Computed values

We ran HSE06 on r²SCAN geometries on an O atom (bonded to 1 In and 2 Ga; 2.98 Å from the defect) at an O vacancy (charge 0; the missing O was bonded to 2 Ga and 1 Zn; nearest metals Ga at 1.4 Å, Ga at 1.6 Å, Zn at 2.2 Å, Ga at 3.3 Å and In at 3.3 Å) in InGaZnO₄ (amorphous, low density, 5.24 g/cm³) (remark: such values missed their lab check; a learned potential made the glass) and found that its quadrupole coupling C_Q of ¹⁷O is 3.98 MHz.